At the r2SCAN level, Mn2Sc3In2Ti4N8 (P-3m1) shows a largest site-resolved magnetic moment of 3.42 μ_B, a magnetic polarization J of 0.00 T, a modulus of the electron spin polarization P(EF) of 0.00 % and a magnetic energy difference ΔE = E_other − EFM (lowest-energy other order) of -31 meV per magnetic atom.
At the r2SCAN level, Tm4Si2O7S3 (I41/amd) shows a mass density of 7.02 g/cm3 and an E_hull (compound itself excluded from the hull) of 17 meV per atom. In experiments on Tm4Si2O7S3 (I41/amd), the density is 6.942 g/cm³ (calculated from X-ray cell).
According to r2SCAN, the (100) surface of Li2HgAl2S5 (C2) has a surface formation energy of 0.49 J m⁻².
According to HSE06, AlSbO4 (P-421m) has a calculated band-gap energy of 3.62 eV.